Computed values

Within r2SCAN+rVV10, monoclinic Y5SnSe5 (space group C2/m) is found to have a bare intraband plasma frequency ħω_p of 2.81 eV, a smallest principal Drude plasma energy ħω_p of 2.51 eV, a position of the lowest plasmon resonance of 1.00 eV, an above-plasmon transparency window width of 0.17 eV, an αs (opaque sample) of 70 % and a VLT (10 nm film) of 60 %.
TcAl4 (space group Cm) was studied in DFT (r2SCAN), where its bare intraband plasma frequency ħω_p equals 2.10 eV, its smallest principal Drude plasma energy ħω_p equals 1.65 eV, its position of the lowest plasmon resonance equals 18.84 eV, its αs (opaque sample) equals 50 %, its VLT (10 nm film) equals 19 % and its hyperbolic window width equals 0.00 eV.
YPd8Cu4 (space group I4/mmm) was studied in DFT (r2SCAN), where its bare intraband plasma frequency ħω_p equals 3.94 eV, its smallest principal Drude plasma energy ħω_p equals 3.77 eV, its position of the lowest plasmon resonance equals 7.80 eV, its localized surface plasmon resonance quality factor −ε1/ε2 at 633 nm equals 0.15, its αs (opaque sample) equals 39 % and its VLT (10 nm film) equals 23 %.
Within DFT (r2SCAN), Mg3Pd12Au (space group P4/mmm) is found to have a bare intraband plasma frequency ħω_p of 5.04 eV, a smallest principal Drude plasma energy ħω_p of 4.90 eV, a localized surface plasmon resonance quality factor −ε1/ε2 at 633 nm of 0.56, an αs (opaque sample) of 31 %, a VLT (10 nm film) of 27 % and a hyperbolic window width of 0.00 eV.
Within DFT (r2SCAN), trigonal Ca2Pd4GeSi (space group P-3m1) is found to have a bare intraband plasma frequency ħω_p of 5.93 eV, a smallest principal Drude plasma energy ħω_p of 3.53 eV, a position of the lowest plasmon resonance of 12.69 eV, a localized surface plasmon resonance quality factor −ε1/ε2 at 633 nm of 1.3, an αs (opaque sample) of 35 % and a VLT (10 nm film) of 55 %.
Within DFT (r2SCAN), orthorhombic Sc2RhSn6 (space group Cmmm) is found to have a bare intraband plasma frequency ħω_p of 4.58 eV, a smallest principal Drude plasma energy ħω_p of 3.58 eV, a position of the lowest plasmon resonance of 14.35 eV, a localized surface plasmon resonance quality factor −ε1/ε2 at 633 nm of 0.09, an αs (opaque sample) of 38 % and a VLT (10 nm film) of 21 %.
tetragonal SrRhPdGe2 (space group P4/nmm) was studied in DFT (r2SCAN), where its bare intraband plasma frequency ħω_p equals 4.45 eV, its smallest principal Drude plasma energy ħω_p equals 3.28 eV, its position of the lowest plasmon resonance equals 13.22 eV, its localized surface plasmon resonance quality factor −ε1/ε2 at 633 nm equals 0.42, its αs (opaque sample) equals 39 % and its VLT (10 nm film) equals 33 %.
Within DFT (r2SCAN), tetragonal Nb4Ru4Ir (space group I4/mmm) is found to have a bare intraband plasma frequency ħω_p of 4.42 eV, a smallest principal Drude plasma energy ħω_p of 3.41 eV, a position of the lowest plasmon resonance of 10.34 eV, an αs (opaque sample) of 36 %, a VLT (10 nm film) of 12 % and a hyperbolic window width of 0.00 eV.
Within r2SCAN+U, rhombohedral lanthanum manganite is found to have a bare intraband plasma frequency ħω_p of 2.97 eV, a position of the lowest plasmon resonance of 1.99 eV, an above-plasmon transparency window width of 0.00 eV, a localized surface plasmon resonance quality factor −ε1/ε2 at 633 nm of 0.07, an αs (opaque sample) of 73 % and a VLT (10 nm film) of 92 %.
Within DFT (r2SCAN), tetragonal SrPd4Pt2 (space group I4/mmm) is found to have a bare intraband plasma frequency ħω_p of 4.76 eV, a smallest principal Drude plasma energy ħω_p of 4.33 eV, a localized surface plasmon resonance quality factor −ε1/ε2 at 633 nm of 0.34, an αs (opaque sample) of 37 %, a VLT (10 nm film) of 29 % and a hyperbolic window width of 0.00 eV.
cubic MgFeRhPt (space group F-43m) was studied in DFT (r2SCAN), where its bare intraband plasma frequency ħω_p equals 4.73 eV, its position of the lowest plasmon resonance equals 16.25 eV, its localized surface plasmon resonance quality factor −ε1/ε2 at 633 nm equals 0.00, its αs (opaque sample) equals 42 %, its VLT (10 nm film) equals 21 % and its average interband ε₂ between 800 and 2500 nm equals 26.
Within DFT (r2SCAN), tetragonal Mg2TiRh4In (space group P4/mmm) is found to have a bare intraband plasma frequency ħω_p of 3.91 eV, a smallest principal Drude plasma energy ħω_p of 3.78 eV, a position of the lowest plasmon resonance of 15.34 eV, an αs (opaque sample) of 44 %, a VLT (10 nm film) of 20 % and a hyperbolic window width of 0.00 eV.